Formula & Symmetry & Case & Theory & Remark & Result \\
\hline
copper (Cu) & Fm$\bar{3}$m, #225 & Mn impurity on the (111) surface, stepped (557) surface, no reconstruction, close-packed A steps separated by 12.4 Å terraces, one topmost-layer Cu replaced by Mn every 7.6 Å along the bottom of the step & r2SCAN+rVV10 on rescaled PBEsol geometries & - & magnetic moment of Mn 4.1 μB \\
dimolybdenum nitride (Mo$_2$N) & I4$_1$/amd, #141 & Mn diffusing interstitially & RPBE on r2SCAN geometries & - & magnetic moment of Mn (at the transition state) 0.49 μB \\
nickel monoaluminide (NiAl) & Pm$\bar{3}$m, #221 & vacancy-assisted Mn migration, replacing nickel, with a nickel-site vacancy as its partner & r2SCAN meta-GGA & - & magnetic moment of Mn (at the transition state) 3.21 μB; relaxation volume (at the transition state) 8.2 Å³; shortest Mn-Al distance (at the transition state) 2.53 Å; shortest Mn-Ni distance (at the transition state) 2.80 Å \\
dititanium nitride (Ti$_2$N) & P4$_2$/mnm, #136 & Mn substitutional on Ti & r2SCAN meta-GGA & - & magnetic moment of Mn 3.08 μB; relaxation volume -2.0 Å³; shortest Mn-N distance 2.02 Å \\
molybdenum (Mo) & Im$\bar{3}$m, #229 & Mn impurity on the (110) surface, surface: vicinal (5 4 $\bar{1}$), unreconstructed, step direction: [1$\bar{1}$1], terrace width: 11.5 Å, coverage: 1 Mn per 8.1 Å of step, site: step-attached adatom & r2SCAN+rVV10 on rescaled PBEsol geometries & relaxed with another moment than this method's & magnetic moment of Mn 4.0 μB \\
tungsten monocarbide (WC) & P$\bar{6}$m2, #187 & vacancy-assisted Mn migration, replacing tungsten, with a tungsten-site vacancy as its partner & RPBE on r2SCAN geometries & - & magnetic moment of Mn (at the transition state) 1.23 μB \\
tantalum(IV) carbide (TaC) & Fm$\bar{3}$m, #225 & interstitial Mn & RPBE on r2SCAN geometries & - & magnetic moment of Mn 1.03 μB \\